Calculated properties

ligand dissociation Rh(C$_{2}$H$_{4}$)(acac)* → acac* + Rh(C$_{2}$H$_{4}$)* on the (100) facet of Rh, acac: acetylacetonate
functional: harmonic transition-state theory on RPBE//rev-vdW-DF2
log10 of the forward rate constant in s⁻¹ (200 °C): 7.8
log10 of the forward rate constant in s⁻¹ (300 °C): 8.7
log10 of the forward rate constant in s⁻¹ (400 °C): 9.3
log10 of the backward rate constant in s⁻¹ (300 °C, per site at unit coverages): 7.9

loss of the cyclic CCHCHCHCH ligand from adsorbed Ni(cyclo-CCHCHCHCH) to the Ni(111) surface, leaving Ni*
functional: harmonic transition-state theory on RPBE//rev-vdW-DF2
remark: an adsorbate's ring lies on the surface, and has nearly left its metal; the saddle has no imaginary mode on a rigid slab
log10 of the forward rate constant in s⁻¹ (200 °C): 4.5
log10 of the forward rate constant in s⁻¹ (300 °C): 6.0
log10 of the forward rate constant in s⁻¹ (400 °C): 7.0

reaction Al(CH3)2Cl* → Al(CH3)2* + Cl* on Al-terminated θ-CuAl2(001) precovered with 2.2 Me-amd per nm², 1.83 nm² cell, Me-amd: N,N'-dimethylacetamidinate
functional: harmonic transition-state theory on optB88-vdW//rev-vdW-DF2
remark: the same calculation in rev-vdW-DF2 missed its lab check on clean surfaces' barriers; the layer rearranges into a lower form than its reference; the layer has a lower arrangement that the search missed; counts from the reactant's rearranged layer; the top may be too high, as its layer is in a higher form than the reactant's; may be too fast, as any rise to the separated fragments isn't counted
log10 of the forward rate constant in s⁻¹ (200 °C): 8.1
log10 of the forward rate constant in s⁻¹ (300 °C): 9.0
log10 of the forward rate constant in s⁻¹ (400 °C): 9.5

the reaction MoO2(acac)2* → MoO2(CH3C(O)CHC(CH2)O)(acac)* + H* on Mo(321) precovered with 1.2 acac per nm², 1.67 nm² cell, acac: acetylacetonate
functional: harmonic transition-state theory on r2SCAN+rVV10//rev-vdW-DF2
remark: the same calculation in rev-vdW-DF2 missed its lab check on clean surfaces' barriers; may be too fast, as any rise to the separated fragments isn't counted
log10 of the forward rate constant in s⁻¹ (200 °C): 2.9
log10 of the forward rate constant in s⁻¹ (300 °C): 4.6
log10 of the forward rate constant in s⁻¹ (400 °C): 5.9
log10 of the reaction probability per collision from the gas (300 °C, if the layer doesn't block it): 0.0

reaction CH3OH* → CH3* + OH* on Ir(211) precovered with 1.6 (MeCp) per nm², slab cell with a surface area of 1.82 nm²
functional: harmonic transition-state theory on RPBE//rev-vdW-DF2
remark: a lower path, on which other bonds change too, may exist
log10 of the forward rate constant in s⁻¹ (200 °C): -2.8
log10 of the forward rate constant in s⁻¹ (300 °C): -0.1
log10 of the forward rate constant in s⁻¹ (400 °C): 1.9
log10 of the backward rate constant in s⁻¹ (300 °C, per site at unit coverages): -10.3
log10 of the reaction probability per collision from the gas (300 °C, if the layer doesn't block it): -16.3

splitting of SiI$_{3}$CH$_{3}$* into CH$_{3}$* and SiI$_{3}$* on the silicon-terminated (021) face of ZrSi$_{2}$ (c the shortest axis, b the longest)
functional: harmonic transition-state theory on r2SCAN+rVV10//rev-vdW-DF2
remark: the same calculation in rev-vdW-DF2 missed its lab check on barriers; the path may rise further; only an estimate, as no saddle converged; further bonds break past the saddle
log10 of the forward rate constant in s⁻¹ (200 °C): 10.1
log10 of the forward rate constant in s⁻¹ (300 °C): 10.6
log10 of the forward rate constant in s⁻¹ (400 °C): 10.9
log10 of the backward rate constant in s⁻¹ (300 °C, per site at unit coverages): -1.1
log10 of the reaction probability per collision from the gas (300 °C): -0.7

decomposition of adsorbed Al(CH$_{3}$CH(CH$_{2}$)CH$_{3}$)Cl$_{2}$ to surface-bound Al(CH$_{3}$CH(CH$_{2}$)CH$_{3}$)Cl and one Cl adatom on the Al-terminated (10$\bar{1}$1) surface of Ni$_{2}$Al$_{3}$
functional: harmonic transition-state theory on rev-vdW-DF2
remark: this method missed its lab check on barriers
log10 of the forward rate constant in s⁻¹ (200 °C): 9.0
log10 of the forward rate constant in s⁻¹ (300 °C): 9.7
log10 of the forward rate constant in s⁻¹ (400 °C): 10.3
log10 of the backward rate constant in s⁻¹ (300 °C, per site at unit coverages): 10.5
log10 of the reaction probability per collision from the gas (300 °C): 0.0

the reaction HCOOH* → COOH* + H* on Ru(0001) precovered with 2.9 tmm per nm², 1.02 nm² cell, tmm: trimethylenemethane
functional: harmonic transition-state theory on rev-vdW-DF2
remark: this method missed its lab check on clean surfaces' barriers; the barrier may be far too high, as the top wasn't joined to the reactant; no saddle, as the path falls straight to the products
log10 of the forward rate constant in s⁻¹ (200 °C): 8.2
log10 of the forward rate constant in s⁻¹ (300 °C): 9.1
log10 of the forward rate constant in s⁻¹ (400 °C): 9.7
log10 of the backward rate constant in s⁻¹ (300 °C, per site at unit coverages): 4.1

the reaction Zr(cyclo[C(CH2)CHCHCHCH])(CH3O)(MeCp)(CH3)* → Zr(CH3O)(MeCp)(CH3)* + cyclo[C(CH2)CHCHCHCH]* on Al-terminated D023-ZrAl3(110)
functional: harmonic transition-state theory on RPBE//rev-vdW-DF2
remark: the saddle is mainly another motion than the bond's breaking
log10 of the forward rate constant in s⁻¹ (200 °C): -4.4
log10 of the forward rate constant in s⁻¹ (300 °C): -1.4
log10 of the forward rate constant in s⁻¹ (400 °C): 0.7
log10 of the backward rate constant in s⁻¹ (300 °C, per site at unit coverages): -5.6

the reaction SiH2I2* → SiH2I* + I* on Si-terminated tetragonal WSi2(112) precovered with 12.9 O per nm², 1.24 nm² cell
functional: harmonic transition-state theory on RPBE//rev-vdW-DF2
remark: the surface itself rearranges; it may split as it lands; may include a further rebuilding of the surface; only an estimate, as no saddle converged; the reactant is unbound in this method, so this means little
log10 of the forward rate constant in s⁻¹ (200 °C): -5.7
log10 of the forward rate constant in s⁻¹ (300 °C): -2.4
log10 of the forward rate constant in s⁻¹ (400 °C): -0.1

SiH$_{3}$CH$_{3}$* → SiH$_{2}$CH$_{3}$* + H* on the Mo/Si-terminated (110) surface of tetragonal MoSi$_{2}$
functional: harmonic transition-state theory on RPBE//rev-vdW-DF2
remark: an earlier saddle may be higher
log10 of the forward rate constant in s⁻¹ (200 °C): 12.6
log10 of the forward rate constant in s⁻¹ (300 °C): 12.7
log10 of the forward rate constant in s⁻¹ (400 °C): 12.7
log10 of the backward rate constant in s⁻¹ (300 °C, per site at unit coverages): 12.5
log10 of the reaction probability per collision from the gas (300 °C): 0.0

surface reaction CH$_{3}$C(CH$_{3}$)NCCH$_{3}$_ads → CH$_{3}$C(CH$_{3}$)N_ads + CH$_{3}$C_ads on NiAl(100), Al termination
functional: harmonic transition-state theory on RPBE//rev-vdW-DF2
remark: a structure isn't fully relaxed
log10 of the forward rate constant in s⁻¹ (200 °C): 8.2
log10 of the forward rate constant in s⁻¹ (300 °C): 9.3
log10 of the forward rate constant in s⁻¹ (400 °C): 10.1
log10 of the backward rate constant in s⁻¹ (300 °C, per site at unit coverages): -5.8